DFT (r2SCAN) gives EuIn$_2$ (#194) a mean net atomic charge of Eu from Bader analysis of 1.20 e and a mean net atomic charge of In from Bader analysis of -0.60 e.